Substitutional Mn on the Ga site adjacent to an interstitial F atom (Mn_Ga–F_i) in GaN (charge 0, spin 3/2, about Cs symmetry, nucleus: Ga with 4 N at 1.93 to 1.94 Å, 3.26 Å from the atom with the most spin, mean of 2 alike) was studied in DFT-HSE06 (remark: the isotropic part lacks core polarization), where its isotropic ⁶⁹Ga hyperfine coupling a equals 25.5 MHz and its axial ⁶⁹Ga hyperfine coupling b (A∥ = a + 2b) equals 1.55 MHz.